According to DFT (PBEsol), monoclinic CuRu5Pt2Zn2 (C2, no. 5) (remark: doubtful: the cell and its end members may not have kept one structure) has an energy of mixing from Cu3PtZn and Ru3PtZn in the C2/c structure of 94.64 meV/atom.
At the DFT-LDA level, rhombohedral RuTlF6(11-20) surface (R-3m, no. 166) (11.5 Å film) shows an ionization potential of 7.67 eV.
According to r2SCAN meta-GGA, tetragonal Ti5GaSb2(101) surface (I4/mcm, no. 140) (6.9 Å film) has a density of states within about 0.2 eV of the Fermi level of 1.113 states/eV per atom.
At the M06-SX level, gold-site indium (12-fold site) in tetragonal MgAu5Al (P4/mmm, no. 123) (1 in 20) (remark: doubtful) shows a density of states within about 0.4 eV of the Fermi level of 0.191 states/eV per atom.
At the PBEsol+DMFT level, tetragonal HfFeAl5 (P4/mmm, no. 123) shows a largest lasting moment of a d shell in the paramagnet of 0.207 μB and a largest instantaneous moment of a d shell of 1.637 μB.
At the rVV10 level, TaTiNb4Ge4 (P4/m) (remark: doubtful: it includes the strain energy of another functional's geometry) shows a formation energy of -0.39 eV/atom.
According to PET-OMat-S (machine-learned potential), monoclinic ordered Sr0.5Ca0.5Si0.75Ge0.25N (Pm, no. 6) (remark: doubtful: the cell and its end members may not have kept one structure) has an energy of mixing from SrCaGe2N2 and SrCaSi2N2 in the P21/m structure of 23.77 meV/atom.
According to HSE06 hybrid DFT, thallium-site aluminum in trigonal Pd2TlSe3 (P-3m1, no. 164) (25% Al) has a calculated gap between filled and empty levels of 0.000 eV.